## •C≡Si_3 centre near the polar-face 4H-SiC/SiO2 interface, 0.8 Å into the 4H-SiC from interface 2, the C face, (000-1), of 4H-SiC against SiO2, total charge 0, reaction: C-F → bare C + F in a nearby bond
HISS results
remark: one path at one site in one model; a lower spin state wasn't relaxed; not checked against measurements
E_a,fwd: 4.85 eV

## amorphous ternary oxide containing gallium and zinc in a mole ratio of 1 to 1, O atom (bonded to 1 Ga and 3 Zn; 3.87 Å from the defect) at an O vacancy (charge 0; the missing O was bonded to 2 Ga and 1 Zn; nearest metals Ga at 1.4 Å, Zn at 1.9 Å, Ga at 2.0 Å, Ga at 3.3 Å and Ga at 3.4 Å)
DFT-r2SCAN results
remark: such values missed their lab check; a learned potential made the glass; the sign means little, as η is near 1
nuclear quadrupole coupling constant C_Q of ¹⁷O: -2.77 MHz
asymmetry parameter of the nuclear quadrupole interaction: 0.95

## alpha-quartz SiO2 (space group P3221), N_O-S_O, ground-state structure at each charge state q
DFT-HSE06 results
remark: its two charges lie on unlike sites or axes; not checked against measurements
charge-state transition level (0/-) referenced to the VBM: 3.69 eV
pressure coefficient of ε(0/-1) − E_V: 27 meV/GPa
pressure derivative of the (0/-1) level depth below the conduction-band minimum: 78 meV/GPa

## the gas-phase ligand exchange PtH2(MeCp)(CH3) + BH3 → PtH3(MeCp) + BH2CH3
ωB97M-V//ωB97X-D3(BJ) results
Eckart-barrier tunneling enhancement factor at the highest saddle point at 100 °C: 1.1
Eckart-barrier tunneling enhancement factor at the highest saddle point at 200 °C: 1
Eckart-barrier tunneling enhancement factor at the highest saddle point at 300 °C: 1
Eckart-barrier tunneling enhancement factor at the highest saddle point at 400 °C: 1

## interstitial S atom beneath the tetragonal WSi2(112) surface with Si termination, energetically most favourable site 2.15–4.3 Å into the slab, at 1.2 S atoms per square nanometre
rev-vdW-DF2 results
remark: metastable, as a structure with a displaced host atom lies over 1 eV lower
lowest of three vibrational eigenfrequencies with only the S atom free to move: 294 cm^-1
S vibrational frequency (second highest of three modes, frozen lattice): 377 cm^-1
frozen-host frequency of the hardest of the three vibrational modes of the sulfur atom: 508 cm^-1

## amorphous Ga-Zn oxide (Ga:Zn = 1:5), O atom (bonded to 4 Zn at 1.91 to 2.49 Å), defect-free, quenched sample 7
HSE06 on r2SCAN geometries results
remark: such values missed their lab check; a learned potential made the glass
nuclear quadrupole coupling constant C_Q of ¹⁷O: -4.48 MHz

## bare, unpassivated amorphous Al2O3, F atom (bonded to Al of the surface) of reacted WF6 (split into F5W (on Al and O) and F (on Al)), surface coverage 0.90 nm⁻²
PBEsol ΔSCF on r2SCAN+rVV10 geometries results
remark: its lab check passed, but had no case like this; one small patch, and a learned potential made the glass; other products may be lower
F 1s core-level binding energy (CLBE, from the surface's pre-adsorption vacuum level, aligned to one measured peak): 690.51 eV

## hydrogen interstitial (H_i) in amorphous In-Si oxide with In:Si = 14:1, simulation cell of 152 atoms, sample ID 4, Fermi level at the conduction band bottom, energies vs. ½H2
DD-PBE0 results
remark: a learned potential made the glass; the activation energy is too high, to judge by measurements on In-Ga-Zn oxides
E_f + E_m (lowest formation energy, long-range migration barrier), q = +1: 0.06 eV

## Ge–Si bond cleavage in Ge(SiH3)(OH)2-SiH3 (a cluster model of SiGe) by HF in aqueous solution, cluster-continuum, 1 added explicit waters, etchant at 1 M, direct pathway without adduct intermediate
r2SCAN-D4/SMD//B3LYP-D4 results
remark: this method missed its lab check; the change with temperature is unreliable; ωB97M-V's barriers for Ge and SiGe are far above those from measured etch rates
common logarithm of the transition-state theory (TST) rate per bond per second in 1 molar etchant at 80 °C: -13.3

## Mg diffusion along the Σ5 (310)[001] symmetric tilt grain boundary in fcc Cu
RPBE results
remark: the same calculation in r2SCAN missed its lab check
segregation energy referenced to the solute's lowest-energy site in bulk Cu (negative values favor segregation): -0.79 eV

## thermal ALD of NiAl on Al/Ni-terminated NiAl(110) from Ni(iPr-amd)2, then AlH3(N(CH3)3), doses: 10 Pa for 2 s then 100 Pa for 10 s, with 5 s purges, iPr-amd: N,N'-diisopropylacetamidinate
a mean-field microkinetic model on rev-vdW-DF2 (worse than guessing on published processes) results
remark: this model missed its lab check; the precursor already loosens a ligand as it lands; the model has no sink for the precursor's carbon, so any that stays limits growth; the cycles deposit an excess of the co-reactant's metal, with solid AlN favoured; the co-reactant alone keeps depositing its own metal
net Al growth per cycle at 100 °C: 1.3e+06 atoms/nm²
net Ni growth per cycle at 100 °C: 0.00 atoms/nm²

## molybdenum silicide MoSi2 (space group I4/mmm), (001) cleavage through a layer of substitutional V on Mo sites, C11b structure, 2.44 V per nm² or 1 per 4 primitive cells of the plane, charge-neutral cell, cleaved between atomic planes 1.33 Å apart, Si-terminated on both sides
PBEsol on rescaled r2SCAN geometries results
remark: not checked against measurements; may be of another magnetic state
change in relaxed work of separation per V atom (bulk-to-surface segregation energy, negative if embrittling): -0.09 eV
relaxed (W_sep − W_sep,pure)/W_sep,pure: -0.7 %
relaxed cleavage energy (sum over both faces): 5.24 J/m²

## amorphous mixed oxide of indium, gallium and zinc in the atomic proportions 2:1:2, O atom (neighbours Zn at 1.91 Å (which has 4 O), Ga at 1.94 Å (5 O), Ga at 1.97 Å (5 O), Zn at 2.25 Å (5 O)), defect-free quenched configuration #6
HSE06 ΔSCF on r2SCAN geometries results
remark: not checked against measurements; a learned potential made the glass
O 1s binding energy relative to the average for oxygen in the defect-free film: -0.28 eV

## oxygen vacancy near the interface between HfO2 and Ga-terminated GaAs(001), 0.1 Å into the GaAs from interface 1, the upper cation-terminated (001) face of GaAs against HfO2, total charge 0, reaction: the O vacancy + H2 → 2 H on its cations
DFT-r2SCAN results
remark: one path at one site in one model; not checked against measurements
E_a,fwd: 1.45 eV

## product complex of the gas-phase abstraction Rh(MeCp)(chd) + O → Rh(cyclo[CH2CHCHCHCHCH])(MeCp) + OH, triplet; chd: 1,3-cyclohexadiene
ωB97X-D3(BJ) results
ΔS with respect to the free reactants at 298 K and 1 bar: -112.1 J/(mol K)
rhodium–oxygen interatomic distance for the additional bond joining the reactants: 1.94 Å
Mayer bond order of the additional Rh–O bond between the two reactants: 0.86
sum of Hirshfeld atomic charges Σq over the fragment from reactant 1: 0.42 e
net spin population (α − β) on the first reactant moiety: 1.86

## fluorinated β-Ga2O3(010), with 11.6 F per nm², ligand transfer F* + B(CH3)3 → CH3* + BF(CH3)2, which hands CH3 to a top Ga atom (originally bonded to 3 F and 2 O), 1.37 nm² cell
transition-state theory on HSE06-D3(BJ)//r2SCAN+rVV10 results
remark: r2SCAN+rVV10 missed its lab check on barriers; the surface is metastable, as it has a lower form
log10(k/s⁻¹) from the adsorbed state at 150 °C: 8.8
log10(k/s⁻¹) from the adsorbed state at 250 °C: 9.5
log10(k/s⁻¹) from the adsorbed state at 350 °C: 10.0